We ran r²SCAN on Heusler AlFe2V (uniaxial ε_[001] = -4.5%, ε_⊥ = 0) and found that its total energy per atom referenced to zero strain is 36.67 meV atom⁻¹ and its uniaxial stress (+ tensile, − compressive) is -24.37 GPa.
When Hf3Ni2Si3 (space group Cmcm) (+1% equibiaxial strain in (001)) is calculated with PET-OMat-S (machine-learned potential), the total energy per atom referenced to zero strain is 2.928 meV atom⁻¹ and the average in-plane normal stress (+ tensile, − compressive) is 3.022 GPa.
We ran GGA-PBEsol on F4KMgNa (space group I4mm) (ε_biax = -3.6% in the (001) plane, all other strains zero) and found that its total energy per atom referenced to zero strain is 18.62 meV atom⁻¹ and its average in-plane normal stress (+ tensile, − compressive) is -6.056 GPa.
We ran GFN1-xTB (tight binding) on N4TiV2W (space group Pmm2) (+0.8% equibiaxial strain in (001)) and found that its total energy per atom referenced to zero strain is 2.067 meV atom⁻¹ and its average in-plane normal stress (+ tensile, − compressive) is 4.700 GPa.
We ran rigid-ion Morse (force field) on Ge3SiO8 (space group C2/m) (+0.75% uniaxial strain along [100]) and found that its total energy per atom referenced to zero strain is 0.547 meV atom⁻¹ and its uniaxial stress (+ tensile, − compressive) is 2.534 GPa.
We ran PET-OMAD-S (machine-learned potential) on AlC2Mo3 MAX phase (-1.2% equibiaxial strain in (0001)) and found that its total energy per atom referenced to zero strain is 3.302 meV atom⁻¹ and its average in-plane normal stress (+ tensile, − compressive) is -3.669 GPa.
We ran PET-OMat-S (machine-learned potential) on SiGe7 (space group Amm2) (+3.6% shear strain between [100] and [010]) and found that its total energy per atom referenced to zero strain is 3.180 meV atom⁻¹ and its shear stress σ_s is 1.181 GPa.
When arsenopyrite-type CoSb2 (+1% equibiaxial strain in (001)) is calculated with PET-OMat-S (machine-learned potential), the total energy per atom referenced to zero strain is 2.521 meV atom⁻¹ and the average in-plane normal stress (+ tensile, − compressive) is 1.903 GPa.
When S3SeW2 (space group Cm) (+2% equibiaxial strain in (100)) is calculated with PET-OMAD-S+D3(BJ) (machine-learned potential), the total energy per atom referenced to zero strain is 12.61 meV atom⁻¹ and the average in-plane normal stress (+ tensile, − compressive) is 5.773 GPa.
When rock-salt SnTe (space group Fm-3m) (+2.4% uniaxial strain parallel to [110]) is calculated with r²SCAN, the total energy per atom referenced to zero strain is 2.850 meV atom⁻¹ and the uniaxial stress (+ tensile, − compressive) is 1.152 GPa.
When NaNbO3 (space group R3m) (ε_biax = +2.4% in the (0001) plane, all other strains zero) is calculated with MACE-MPA-0 (machine-learned potential), the total energy per atom referenced to zero strain is 12.55 meV atom⁻¹ and the average in-plane normal stress (+ tensile, − compressive) is 5.936 GPa.
When Hg2SSe (space group P3m1) (ε_biax = +3% in the (0001) plane, all other strains zero) is calculated with Stillinger-Weber (force field), the total energy per atom referenced to zero strain is 19.46 meV atom⁻¹ and the average in-plane normal stress (+ tensile, − compressive) is 3.710 GPa.
When Al3Cu2Pt (space group P4/mmm) (shear strain of +1.12% between the [001] and [100] directions) is calculated with EAM (force field), the total energy per atom referenced to zero strain is 0.249 meV atom⁻¹ and the shear stress σ_s is 0.481 GPa.
We ran GGA-PBEsol on glaserite-type K3NaO8Se2 (space group P-3m1) (+3% uniaxial strain parallel to [1-100]) and found that its total energy per atom referenced to zero strain is 1.928 meV atom⁻¹ and its uniaxial stress (+ tensile, − compressive) is 1.263 GPa.
We ran PET-OMAD-S (machine-learned potential) on LuZr (space group Cm) (-1.6% uniaxial strain along [010]) and found that its total energy per atom referenced to zero strain is 1.655 meV atom⁻¹ and its uniaxial stress (+ tensile, − compressive) is -1.397 GPa.
When Ba2ZrTiO6 (space group P4/mmm) (-1% biaxial strain in the (110) plane) is calculated with PET-OMat-S+D3(BJ) (machine-learned potential), the total energy per atom referenced to zero strain is 2.917 meV atom⁻¹ and the average in-plane normal stress (+ tensile, − compressive) is -3.427 GPa.
We ran PET-MAD-S 1.6 (machine-learned potential) on CdZn2S3 (space group R3) (+2% biaxial strain in the (0001) plane, other dimensions held) and found that its total energy per atom referenced to zero strain is 7.702 meV atom⁻¹ and its average in-plane normal stress (+ tensile, − compressive) is 2.821 GPa.
We ran GGA-PBE on Ga2AlP3 (space group P3m1) (+1% biaxial strain in the (0001) plane) and found that its total energy per atom referenced to zero strain is 2.501 meV atom⁻¹ and its average in-plane normal stress (+ tensile, − compressive) is 1.701 GPa.
We ran GGA-PBE on LuO3Sc (space group P3m1) (+1.6% equibiaxial strain in (0001)) and found that its total energy per atom referenced to zero strain is 5.323 meV atom⁻¹ and its average in-plane normal stress (+ tensile, − compressive) is 4.251 GPa.
We ran PBE+D3(BJ) on gamma-GaSe (space group R3m) (ε_biax = +1.5% in the (0001) plane, all other strains zero) and found that its total energy per atom referenced to zero strain is 3.467 meV atom⁻¹ and its average in-plane normal stress (+ tensile, − compressive) is 1.656 GPa.
When SiSn (space group Cm) (ε_biax = +2% in the (001) plane, all other strains zero) is calculated with GGA-PBE, the total energy per atom referenced to zero strain is 8.451 meV atom⁻¹ and the average in-plane normal stress (+ tensile, − compressive) is 2.310 GPa.
We ran GGA-PBE on GeSeSnTe (space group R3m) (+1% uniaxial strain parallel to [0001]) and found that its total energy per atom referenced to zero strain is 0.232 meV atom⁻¹ and its uniaxial stress (+ tensile, − compressive) is 0.261 GPa.
When a sheet of GeBiSbTe4 (-1% biaxial strain in its plane) is calculated with HSE (remark: doubtful: it includes the strain energy of another functional's geometry), the total energy per atom referenced to zero strain is -1.947 meV atom⁻¹.
When O3PbSn (space group Amm2) (-2.4% equibiaxial strain in (001)) is calculated with LDA (remark: doubtful), the total energy per atom referenced to zero strain is 15.45 meV atom⁻¹.